Calculated properties

Compound & Space group & System & Theory & Electron affinity [eV] \\
\hline
(111)-oriented SnBa$_2$S$_3$F$_2$ surface & Pnma & terminated by half a plane of S over half a plane of S, half a plane of Sn, half a plane of S and Sn, from the bulk band edges & DFT (r2SCAN) & 3.41 \\
(11-1)-oriented TaLaBa$_2$O$_6$ surface & C2/m & terminated by O over 2 Ba, from the bulk band edges & hybrid DFT (HSE06) & -0.40 \\
(20-1)-oriented Cr$_5$KS$_8$ surface & C2/m & terminated by half a plane of K over CrS, from the bulk band edges & hybrid DFT (HSE06) & 2.99 \\
SbN2F5 & Immm & (011) surface, ending in N over N, from the bulk band edges & hybrid DFT (HSE06) & 5.39 \\
(010)-oriented MnNiBi$_2$O$_6$ surface & P2$_1$/c & terminated by O over O, from the bulk band edges & r2SCAN+U & 4.67 \\
(001)-oriented W$_2$CoCl$_{10}$ surface & Cc & terminated by 5 Cl over CoW$_2$, from the bulk band edges & r2SCAN+U+rVV10 & 6.17 \\
(001)-oriented AlCs$_3$P$_2$ surface & P2$_1$/c & terminated by Cs over Cs, P, Cs, P, Cs, Cs and Al, from the bulk band edges & hybrid DFT (HSE06) & 0.40 \\
PtS & P42/mmc & (001) surface, ending in half a plane of Pt over S, from the bulk band edges & DFT (r2SCAN) & 5.16 \\
PbGe(PO4)2 & C2/c & (20-1) surface, ending in half a plane of PbO2 over 2 O, from the bulk band edges & hybrid DFT (HSE06) & 2.80 \\
VS3 & P21/m & (102) surface, ending in half a plane of S over S, V, S, S, half a plane of S and S, from the bulk band edges & hybrid DFT (HSE06) & 4.06 \\
(010)-oriented Nb$_2$Ca$_2$O$_7$ surface & Cmc2$_1$ & terminated by O over Ca and O, from the bulk band edges & hybrid DFT (HSE06) & 3.27 \\
HgZn2Te3 & Cc & (101) surface, ending in Te over HgZn2Te, from the bulk band edges & hybrid DFT (HSE06) & 4.03 \\
(110)-oriented C$_{14}$H$_{16}$N$_2$O$_8$Zn surface & P-1 & terminated by H over 2 H, H (out of 3 H) and C, from the bulk band edges & hybrid DFT (HSE06) & 2.90 \\
(010)-oriented Ba$_7$B$_4$S$_{13}$ surface & C2/c & terminated by S over 2 S, from the bulk band edges & r2SCAN+rVV10 & 2.30 \\
(31-1)-oriented Ti$_3$Ba$_2$O$_8$ surface & C2/m & terminated by O over O and Ti, from the bulk band edges & hybrid DFT (HSE06) & 2.29 \\
(011)-oriented InCuTeS surface & I2$_1$2$_1$2$_1$ & terminated by Cu over S, from the bulk band edges & r2SCAN+rVV10 & 4.80 \\
(010)-oriented V$_2$AuS$_4$ surface & Imm2 & terminated by 2 S over 2 V, from the bulk band edges & DFT (r2SCAN) & 5.81 \\
(0001)-oriented GeAs$_4$Se$_7$ surface & P-3m1 & terminated by Se over As, Se and As, from the bulk band edges & r2SCAN+rVV10 & 4.72 \\
(100)-oriented cotunnite-type PbBr$_2$ surface & - & terminated by Br over Pb and Br, from the bulk band edges & r2SCAN+rVV10 & 3.68 \\
(100)-oriented FeAg$_3$F$_8$ surface & P1 & terminated by 4 F over Ag$_2$Fe, from the bulk band edges & hybrid DFT (HSE06) & 8.16 \\
(110)-oriented Zn$_2$GeSiP$_4$ surface & I-4 & terminated by ZnSiP$_2$ over ZnGeP$_2$, from the bulk band edges & DFT (r2SCAN) & 4.19 \\
(010)-oriented Sn$_3$Zn$_3$Cu$_6$Se$_4$S$_8$ surface & Cm & terminated by Zn$_3$Sn$_3$Se$_4$S$_2$ over Cu$_6$S$_6$, from the bulk band edges & hybrid DFT (HSE06) & 4.75 \\
(001)-oriented W$_2$BaO$_6$ surface & C2/m & terminated by half a plane of Ba over 3 O, from the bulk band edges & r2SCAN+U & 0.59 \\
(110)-oriented SnBe$_2$SiP$_4$ surface & I-4 & terminated by P over BeSi, from the bulk band edges & hybrid DFT (HSE06) & 4.30 \\
(01-12)-oriented MoInO$_4$ surface & P-3m1 & terminated by 2 O over O, from the bulk band edges & hybrid DFT (HSE06) & 3.26 \\
(10-10)-oriented β-Ge$_3$N$_4$ surface & P6$_3$/m & terminated by Ge over N, from the bulk band edges & DFT (r2SCAN) & 3.38 \\
(102)-oriented Sc$_2$GeS$_4$ surface & Pnma & terminated by Ge over 2 S, from the bulk band edges & hybrid DFT (HSE06) & 4.36 \\
(110)-oriented Ba$_2$VO$_9$P$_2$ surface & C2/c & terminated by O over O and BaO, from the bulk band edges & r2SCAN+U & 2.80 \\
(001)-oriented CuCd$_2$P$_2$O$_8$ surface & P-1 & terminated by O over O and Cd, from the bulk band edges & hybrid DFT (HSE06) & 3.55 \\
(010)-oriented BiGd$_3$O$_7$ surface & P-1 & terminated by 3 O over Gd, from the bulk band edges & hybrid DFT (HSE06) & 3.95 \\
(001)-oriented C$_2$H$_3$CuN$_4$S surface & P2$_1$/c & terminated by half a plane of N over H, from the bulk band edges & hybrid DFT (HSE06) & 2.91 \\
(120)-oriented CuSeO$_4$ surface & P2$_1$/m & terminated by O over O, from the bulk band edges & hybrid DFT (HSE06) & 5.40 \\